Calculated properties

Compound & Space group & System & Functional & Remark & Result \\
\hline
Mo$_3$Al$_2$C & No. 213 & - & optB86b-vdW & doubtful: it includes the strain energy of another functional's geometry & formation energy -0.2 eV per atom \\
RuNbO$_4$ & No. 109 & (110) facet, film 7.2 angstroms in thickness & HISS & - & largest spin moment on one atom 0.765 μB \\